Calculated properties

formula & space group & case & theory & remark & result \\
\hline
rutile GeO2 & P42/mnm & In on Ge's site, charge -1, no free-carrier scattering, 1e20 defects/cm³ & r2SCAN + T-matrix and Boltzmann transport & this method missed its lab check on dopants that give free carriers; the defect's scattering is probably a little low & mean phonon-defect scattering rate (1.5 THz) 0.38 ns⁻¹; mean phonon-defect scattering rate (2 THz) 1.4 ns⁻¹; mean phonon-defect scattering rate (3 THz) 51 ns⁻¹; mean phonon-defect scattering rate (4 THz) 84 ns⁻¹; mean phonon-defect scattering rate (6 THz) 70 ns⁻¹; mean phonon-defect scattering rate (8 THz) 91 ns⁻¹ \\
cubic diamond (C) & - & interstitial Zn atom, 1 × 10²⁰ cm⁻³ defects in the -1 charge state, 1 unpaired electron each, excluding scattering by free carriers & PBEsol (partly with r2SCAN force constants) + T-matrix and Boltzmann transport & the same calculation in r2SCAN missed its lab check on dopants that give free carriers; leaves out scattering by the defect's spin or reorientation; from a small supercell, whose images affect the defect strongly & mean phonon-defect scattering rate (4 THz) 3.0 ns⁻¹; mean phonon-defect scattering rate (6 THz) 97 ns⁻¹; mean phonon-defect scattering rate (8 THz) 510 ns⁻¹; mean phonon-defect scattering rate (12 THz) 93 ns⁻¹; mean phonon-defect scattering rate (16 THz) 180 ns⁻¹; mean phonon-defect scattering rate (24 THz) 160 ns⁻¹ \\
rutile SnO2 & - & substitutional P impurity at the Sn site, N_defect = 1e20 cm^-3, charge state +1, free-carrier scattering omitted & HSE06 (partly with r2SCAN force constants) + T-matrix and Boltzmann transport & the same calculation in r2SCAN missed its lab check on dopants that give free carriers; the defect's scattering is probably a little low & mean phonon-defect scattering rate (1.5 THz) 0.95 ns⁻¹; mean phonon-defect scattering rate (2 THz) 3.2 ns⁻¹; mean phonon-defect scattering rate (3 THz) 33 ns⁻¹; mean phonon-defect scattering rate (4 THz) 71 ns⁻¹; mean phonon-defect scattering rate (6 THz) 110 ns⁻¹; mean phonon-defect scattering rate (8 THz) 120 ns⁻¹ \\
α-Al2O3 & R-3c & interstitial Na atom, N_defect = 1e20 cm^-3, charge state +1, free-carrier scattering omitted & PBEsol (partly with r2SCAN force constants) + T-matrix and Boltzmann transport & the same calculation in r2SCAN missed its lab check on dopants that give free carriers; the defect's scattering is probably a little low & mean phonon-defect scattering rate (2 THz) 0.34 ns⁻¹; mean phonon-defect scattering rate (3 THz) 1.8 ns⁻¹; mean phonon-defect scattering rate (4 THz) 6.0 ns⁻¹; mean phonon-defect scattering rate (6 THz) 69 ns⁻¹; mean phonon-defect scattering rate (8 THz) 130 ns⁻¹; mean phonon-defect scattering rate (12 THz) 160 ns⁻¹ \\
cubic BAs & F-43m & substitutional Cr impurity at the B site, charge q = 0, 2S = 3, n_def = 1×10²⁰ cm⁻³ & PBEsol (partly with r2SCAN force constants) + T-matrix and Boltzmann transport & the same calculation in r2SCAN missed its lab check; leaves out scattering by the defect's spin or reorientation; from a small supercell, whose images affect the defect strongly; rough, as an atom is too loosely held to be harmonic & mean phonon-defect scattering rate (1.5 THz) 49 ns⁻¹; mean phonon-defect scattering rate (2 THz) 30 ns⁻¹; mean phonon-defect scattering rate (3 THz) 120 ns⁻¹; mean phonon-defect scattering rate (4 THz) 150 ns⁻¹; mean phonon-defect scattering rate (6 THz) 81 ns⁻¹; mean phonon-defect scattering rate (8 THz) 68 ns⁻¹ \\
beta-SiC & - & substitutional K impurity at the C site, N_defect = 1e20 cm^-3, charge state +3, free-carrier scattering omitted & r2SCAN + T-matrix and Boltzmann transport & this method missed its lab check on dopants that give free carriers; the defect's scattering is probably a little low & mean phonon-defect scattering rate (2 THz) 1.2 ns⁻¹; mean phonon-defect scattering rate (3 THz) 330 ns⁻¹; mean phonon-defect scattering rate (4 THz) 35 ns⁻¹; mean phonon-defect scattering rate (6 THz) 42 ns⁻¹; mean phonon-defect scattering rate (8 THz) 140 ns⁻¹; mean phonon-defect scattering rate (12 THz) 150 ns⁻¹ \\
wurtzite GaN & P63mc & substitutional Hg impurity at the Ga site, N_defect = 1e20 cm^-3, charge state -1, free-carrier scattering omitted & r2SCAN + T-matrix and Boltzmann transport & this method missed its lab check on dopants that give free carriers; the defect's scattering is probably a little low & mean phonon-defect scattering rate (1 THz) 0.40 ns⁻¹; mean phonon-defect scattering rate (1.5 THz) 6.3 ns⁻¹; mean phonon-defect scattering rate (2 THz) 320 ns⁻¹; mean phonon-defect scattering rate (3 THz) 39 ns⁻¹; mean phonon-defect scattering rate (4 THz) 34 ns⁻¹; mean phonon-defect scattering rate (6 THz) 54 ns⁻¹ \\
zinc blende GaAs & - & substitutional Cr impurity at the Ga site, charge state -1, 4 unpaired electrons, free-carrier scattering neglected, defect concentration 1 × 10²⁰ cm⁻³ & r2SCAN + T-matrix and Boltzmann transport & this method missed its lab check on dopants that give free carriers; the defect's scattering is probably a little low; leaves out scattering by the defect's spin or reorientation; rough, as its electronic state depends on the k-points; sensitive to a small gap between the defect's levels & mean phonon-defect scattering rate (0.5 THz) 2.2 ns⁻¹; mean phonon-defect scattering rate (1 THz) 280 ns⁻¹; mean phonon-defect scattering rate (1.5 THz) 130 ns⁻¹; mean phonon-defect scattering rate (2 THz) 79 ns⁻¹; mean phonon-defect scattering rate (3 THz) 51 ns⁻¹; mean phonon-defect scattering rate (4 THz) 8.3 ns⁻¹ \\
zinc blende AlAs & - & substitutional H impurity at the As site, charge state +2, off-center H, free-carrier scattering neglected, defect concentration 1×10²⁰ cm⁻³ & HSE06 (partly with r2SCAN force constants) + T-matrix and Boltzmann transport & the same calculation in r2SCAN missed its lab check on dopants that give free carriers; the defect's scattering is probably a little low & mean phonon-defect scattering rate (0.5 THz) 0.11 ns⁻¹; mean phonon-defect scattering rate (1 THz) 1.9 ns⁻¹; mean phonon-defect scattering rate (1.5 THz) 12 ns⁻¹; mean phonon-defect scattering rate (2 THz) 66 ns⁻¹; mean phonon-defect scattering rate (3 THz) 110 ns⁻¹; mean phonon-defect scattering rate (4 THz) 110 ns⁻¹ \\
α-Ga2O3 & R-3c & Sb on Ga's site, charge +2, no free-carrier scattering, 1e20 defects/cm³ & r2SCAN + T-matrix and Boltzmann transport & this method missed its lab check on dopants that give free carriers; the defect's scattering is probably a little low & mean phonon-defect scattering rate (1.5 THz) 0.58 ns⁻¹; mean phonon-defect scattering rate (2 THz) 2.2 ns⁻¹; mean phonon-defect scattering rate (3 THz) 19 ns⁻¹; mean phonon-defect scattering rate (4 THz) 65 ns⁻¹; mean phonon-defect scattering rate (6 THz) 47 ns⁻¹; mean phonon-defect scattering rate (8 THz) 98 ns⁻¹ \\
zinc blende GaSb & F-43m & substitutional Mg impurity at the Ga site, N_defect = 1e20 cm^-3, charge state -1, free-carrier scattering omitted & HSE06 (partly with r2SCAN force constants) + T-matrix and Boltzmann transport & the same calculation in r2SCAN missed its lab check on dopants that give free carriers; the defect's scattering is probably a little low & mean phonon-defect scattering rate (0.5 THz) 0.067 ns⁻¹; mean phonon-defect scattering rate (1 THz) 1.6 ns⁻¹; mean phonon-defect scattering rate (1.5 THz) 29 ns⁻¹; mean phonon-defect scattering rate (2 THz) 34 ns⁻¹; mean phonon-defect scattering rate (3 THz) 4.9 ns⁻¹ \\
GaInZnO4 & R3m & substitutional Be impurity at the Zn site, ordered structure, neutral charge state, defect concentration 1×10²⁰ cm⁻³ & r2SCAN + T-matrix and Boltzmann transport & this method missed its lab check; the real, disordered material conducts heat much less well & mean phonon-defect scattering rate (0.5 THz) 0.019 ns⁻¹; mean phonon-defect scattering rate (1 THz) 0.23 ns⁻¹; mean phonon-defect scattering rate (1.5 THz) 1.1 ns⁻¹; mean phonon-defect scattering rate (2 THz) 2.6 ns⁻¹; mean phonon-defect scattering rate (3 THz) 40 ns⁻¹; mean phonon-defect scattering rate (4 THz) 48 ns⁻¹ \\
zinc blende BP & - & interstitial Si atom, electrically neutral, 1x10^20 defects/cc & PBEsol (partly with r2SCAN force constants) + T-matrix and Boltzmann transport & the same calculation in r2SCAN missed its lab check; from a small supercell, whose images affect the defect strongly & mean phonon-defect scattering rate (1.5 THz) 0.15 ns⁻¹; mean phonon-defect scattering rate (2 THz) 0.53 ns⁻¹; mean phonon-defect scattering rate (3 THz) 3.9 ns⁻¹; mean phonon-defect scattering rate (4 THz) 31 ns⁻¹; mean phonon-defect scattering rate (6 THz) 170 ns⁻¹; mean phonon-defect scattering rate (8 THz) 140 ns⁻¹ \\
w-AlN & - & nitrogen vacancies, N_defect = 1e20 cm^-3, charge state +3, free-carrier scattering omitted & r2SCAN + T-matrix and Boltzmann transport & this method missed its lab check on dopants that give free carriers; the defect's scattering is probably a little low; a lower structure may have been missed; this charge state may not be the stable one & mean phonon-defect scattering rate (2 THz) 1.1 ns⁻¹; mean phonon-defect scattering rate (3 THz) 6.6 ns⁻¹; mean phonon-defect scattering rate (4 THz) 25 ns⁻¹; mean phonon-defect scattering rate (6 THz) 220 ns⁻¹; mean phonon-defect scattering rate (8 THz) 180 ns⁻¹; mean phonon-defect scattering rate (12 THz) 140 ns⁻¹ \\
c-In2O3 & - & interstitial Fe atom, charge state +2, 4 unpaired electrons, free-carrier scattering neglected, defect concentration 1 × 10²⁰ cm⁻³ & r2SCAN + T-matrix and Boltzmann transport & this method missed its lab check on dopants that give free carriers; the defect's scattering is probably a little low; leaves out scattering by the defect's spin or reorientation; rough, as an atom is too loosely held to be harmonic & mean phonon-defect scattering rate (0.5 THz) 0.38 ns⁻¹; mean phonon-defect scattering rate (1 THz) 11 ns⁻¹; mean phonon-defect scattering rate (1.5 THz) 100 ns⁻¹; mean phonon-defect scattering rate (2 THz) 170 ns⁻¹; mean phonon-defect scattering rate (3 THz) 110 ns⁻¹; mean phonon-defect scattering rate (4 THz) 94 ns⁻¹ \\
ZB InP & - & substitutional Sc impurity at the In site, electrically neutral, 1x10^20 defects/cc & HSE06 (partly with r2SCAN force constants) + T-matrix and Boltzmann transport & the same calculation in r2SCAN missed its lab check & mean phonon-defect scattering rate (0.5 THz) 0.063 ns⁻¹; mean phonon-defect scattering rate (1 THz) 1.3 ns⁻¹; mean phonon-defect scattering rate (1.5 THz) 10 ns⁻¹; mean phonon-defect scattering rate (2 THz) 28 ns⁻¹; mean phonon-defect scattering rate (3 THz) 66 ns⁻¹ \\